r²SCAN+rVV10 predicts that tetragonal Cu2HgSiTe4(001) on a pyrite-type PtAs2(100) substrate has an ideal work of separation of 0.943 J/m^2, a minimum distance across the interface d_min of 2.33 angstrom and an interfacial dipole of -1.03 eV.

r²SCAN+rVV10 with HSE06 band edges gives F-43m BeSe(110) on R-3m Bi2Te2Se(0001) a valence band offset of the film with respect to the substrate of -1.08 eV and a conduction band offset of the film with respect to the substrate of 1.96 eV.

r²SCAN+rVV10 gives hexagonal Re(0001) on a SnSe(100) [Pnma] substrate (remark: this method failed a lab check: work of separation) an ideal work of separation of 1.86 J/m^2.

r²SCAN+rVV10 gives cubic V3Si(111) on a full-Heusler Co2FeAl(111) substrate an ideal work of separation of 5.91 J/m^2, a minimum distance across the interface d_min of 2.18 angstrom and a contact potential difference Φ(film) − Φ(substrate) of -0.0678 eV.

r²SCAN+rVV10 predicts that monoclinic MoO2(10-1) on a cubic AlAs(110) substrate has a minimum distance across the interface d_min of 1.76 angstrom and an interfacial dipole of -0.266 eV.

r²SCAN+rVV10 predicts that tetragonal Ta5Ge3(110) on a hexagonal Cd(0001) substrate has an ideal work of separation of 2.29 J/m^2, a minimum distance across the interface d_min of 2.85 angstrom and a contact potential difference Φ(film) − Φ(substrate) of 0.324 eV.

r²SCAN+rVV10 with HSE06 band edges predicts that Pm-3m SrTiO3(110) on R-3m Bi2Te3(0001) has a valence band offset of the film with respect to the substrate of -1.86 eV and a conduction band offset of the film with respect to the substrate of 1.21 eV.

r²SCAN+rVV10 with HSE06 band edges predicts that cubic ZnAl2O4(100) on cubic Si(100), coincidence cell 2 has a valence band offset of the film with respect to the substrate of -3.50 eV and a conduction band offset of the film with respect to the substrate of 1.43 eV.

r²SCAN+rVV10 with HSE06 band edges gives cubic PbS(100) on cubic AgBr(100), coincidence cell 2 a valence band offset of the film with respect to the substrate of 0.777 eV and a conduction band offset of the film with respect to the substrate of -0.724 eV.

r²SCAN+rVV10 with HSE06 band edges gives a cubic Fe(110) contact on orthorhombic CsS(011) (remark: this method failed a lab check: a barrier's change between two metals on one substrate) a Schottky barrier to the conduction band of 2.56 eV and a Schottky barrier to the valence band of 0.142 eV.

DFT-r2SCAN predicts that Zr2Nb2C3 (C2/m) has an E_f of -0.84 eV per atom.

r²SCAN+rVV10 predicts that B1 NdS(100) on an orthorhombic BaZnOS(010) substrate (remark: this method failed a lab check: work of separation) has an ideal work of separation of 0.653 J/m^2.

r²SCAN+rVV10 gives face-centered cubic Pd(100) on a cubic BaO(100) substrate, coincidence cell 2 a minimum distance across the interface d_min of 2.21 angstrom and an interfacial dipole of 2.87 eV.

r²SCAN+rVV10 predicts that the Ru(0001)/ZrC(001) interface has an ideal work of separation of 3.42 J/m^2, a work of adhesion (capped at twice the metal surface energy) of 3.42 J/m^2, an equilibrium contact angle of 86.9 ° and an equilibrium interfacial distance d0 of 1.56 angstrom.

r²SCAN with HSE06 band edges predicts that an In3Pt gate electrode on a-Al2O3 (remark: a learned potential made the glass; doubtful) has a Schottky barrier to the valence band of 4.41 eV.

DFT-r2SCAN predicts that a W3Ni gate electrode on a-Al2O3 (remark: a learned potential made the glass; this method failed a lab check: effective work function on HfO₂) has a WF_eff of 4.16 eV.

r²SCAN+rVV10 predicts that cubic ZrMo2(100) on a monoclinic Co2Al9(001) substrate has an ideal work of separation of 4.25 J/m^2, a minimum distance across the interface d_min of 2.54 angstrom and a contact potential difference Φ(film) − Φ(substrate) of -0.318 eV.

r²SCAN+rVV10 with HSE06 band edges gives a bilayer with CdCl2 on top of PtTe2 a conduction band offset of the top layer with respect to the bottom layer of 0.385 eV.

r²SCAN+rVV10 gives Pnma PbBr2(001) on P3221 SiO2(10-10) a minimum distance across the interface d_min of 2.18 angstrom.

r²SCAN+rVV10 gives trigonal Ge2Sb2Te5(0001) on a cubic VFeSb(110) substrate an ideal work of separation of 1.18 J/m^2, a minimum distance across the interface d_min of 2.47 angstrom and an interfacial dipole of 0.269 eV.

r²SCAN+rVV10 predicts that hexagonal Nb5N6(0001) on a B2 TmTl(111) substrate has an ideal work of separation of 3.73 J/m^2, a minimum distance across the interface d_min of 2.33 angstrom and a contact potential difference Φ(film) − Φ(substrate) of 0.417 eV.

HSE06+SOC predicts that the AlSb/InP1−xSbx (x = 0.5) interface grown on AlSb(001) has a conduction band offset of the second layer with respect to the first layer of -0.967 eV, a valence band offset of the first layer with respect to the second layer of -0.0944 eV, a calculated energy gap of the first layer of 1.54 eV and a calculated energy gap of the second layer of 0.482 eV.

r²SCAN+rVV10 with HSE06 band edges gives a bilayer with MoSeS on top of ZrSe2 (remark: this method failed a lab check: barrier for holes) a valence band offset of the bottom layer with respect to the top layer of 0.319 eV.

HSE06+SOC gives the InxGa1−xAs (x = 0.125)/In0.5625Al0.1875Ga0.25P interface grown on GaAs(001) a conduction band offset of the second layer with respect to the first layer of 0.396 eV, a valence band offset of the first layer with respect to the second layer of 0.600 eV, a calculated energy gap of the first layer of 1.09 eV and a calculated energy gap of the second layer of 2.08 eV.